Calculated properties

| Compound | Space group | Case | Theory | Remark | Result |
|---|---|---|---|---|---|
| Cu$_{3}$PSe$_{2}$S$_{2}$ | Pmn2$_{1}$, no. 31 | - | r²SCAN | - | electronic permittivity by r2SCAN 10.19 |
| Mg4NiRh3 | R-3m | (11-23) surface, no spin | r²SCAN | - | surface energy 1.84 J/m2 |
| In$_{4}$SbTe$_{3}$ | I4/mmm, no. 139 | - | r2SCAN+rVV10 | - | magnetic moment 0.00 μB/atom |
| Na2CuSb | Cmcm | - | r2SCAN+rVV10 | - | density 4.01 g/cm³; energy above competing phases 36 meV/atom; cohesive energy 2.65 eV/atom |
| BaMg$_{4}$Ge$_{3}$ | P4/mmm, no. 123 | - | r2SCAN+rVV10 | - | volume 23.2 Å³/atom |
| tungsten nitride trichloride | P$\bar{1}$, no. 2 | - | r2SCAN+D4 | - | shear modulus 8 GPa; Young's modulus 19 GPa |
| YCrO$_{4}$F | P2$_{1}$/c, no. 14 | neutral vacancy on the Cr sublattice | r²SCAN | - | change of the net moment by a vacancy 0.00 μB |
| Mg16Sn15AsO48 | R3 | - | r2SCANh | - | volume 11.1 Å³/atom |
| CuTaO$_{3}$ | C2/m, no. 12 | - | r²SCAN | - | depth of the self-trapped electron's level 0.56 eV; electron self-trapping energy 0.25 eV |
| Sr2FeAlO6 | P4/mmm | neutral Al vacancy | r²SCAN | - | change of the net moment by a vacancy 1.95 μB |
| pyrochlore Mn$_{2}$Sc$_{2}$O$_{7}$(331) | - | - | r²SCAN | may be polar | surface energy 1.62 J/m2 |
| Sn2O3 | P21/c | - | HSE06 | - | calculated least direct gap 2.62 eV; calculated band gap with spin-orbit coupling 2.48 eV |
| NpNi$_{4}$Pt(111) | F$\bar{4}$3m, no. 216 | - | r²SCAN | - | surface energy 1.74 J/m2 |
| kesterite Cu$_{2}$BeSnSe$_{4}$ | - | - | an optimally tuned hybrid (PBE-based) | - | tuned share of exact exchange at short range 24.8 %; spread of the Wannier function that it's tuned on 4.34 Å² |
| Ba$_{5}$Bi$_{3}$O(010) | Pnma, no. 62 | - | the study of adsorption in HSE06+D4 (starting from r2SCAN's structures) | - | adsorption energy of H by HSE06+D4 -0.502 eV |
| Fe$_{7}$Ni$_{5}$ | P4/mmm, no. 123 | - | r²SCAN | - | volume 11.3 Å³/atom |
| Zr2Zn3Al | Pmm2 | - | r2SCAN+rVV10 | - | bulk modulus 119 GPa |
| RuGe$_{2}$(10$\bar{1}$) | C2/m, no. 12 | - | RPBE | - | surface energy 0.82 J/m2 |
| TiZn$_{2}$Ga(221) | P4/mmm, no. 123 | - | r²SCAN | - | work function 4.26 eV |
| Cu8Ge3 | C2/m | - | r²SCAN | - | bulk modulus 136 GPa |
| Hf$_{3}$PdC(130) | Cmcm, no. 63 | - | r²SCAN | - | work function 3.91 eV |
| Y2Ir2Si | C2/c | interstitial C | r²SCAN | - | binding energy of one added C atom -0.94 eV; volume that one added C atom takes up 7.2 Å³; change of the cell's net moment with one C atom added 0.00 μB |
| ZnGaPS | Pmn2$_{1}$, no. 31 | - | r²SCAN | - | magnetic moment 0.00 μB/atom |
| CsNa$_{3}$Li$_{12}$Si$_{4}$O$_{16}$ | I4/m, no. 87 | - | r²SCAN | - | volume 10.5 Å³/atom |
| CeNdS$_{2}$ | R$\bar{3}$m, no. 166 | - | r2SCAN+rVV10 | - | volume 23.8 Å³/atom |
| FeCo$_{6}$Ga$_{3}$ | R3m, no. 160 | - | r²SCAN | - | volume 11.5 Å³/atom |
| SnTe5 | P2/m | - | r²SCAN | - | shear modulus 12 GPa; Young's modulus 32 GPa |
| Hf$_{4}$GaC$_{3}$ | P6$_{3}$/mmc, no. 194 | - | r²SCAN | - | surface energy of the lowest termination of the easiest face 1.95 J/m²; work function of the lowest termination of the easiest face 4.50 eV |
| ErNi₂B | P6₂22 | - | r²SCAN | 4f levels left out | calculated band gap 0.00 eV |
| Ti$_{8}$O$_{13}$(21$\bar{3}$4) | R$\bar{3}$, no. 148 | - | r²SCAN | - | surface energy 0.87 J/m2 |
| alpha-BaZn$_{2}$As$_{2}$(101) | Pnma, no. 62 | - | r2SCAN+rVV10 | may be polar | surface energy 0.88 J/m2 |
| SrMg$_{2}$O$_{3}$ | Immm, no. 71 | - | r²SCAN | - | static dielectric constant 14.1 |